DFT results

Calculations on GeSi3C3Sn (P3m1) (-0.75% biaxial strain in the (10-10) plane) with PBEsol yield a calculated electronic band gap of 0.00 eV.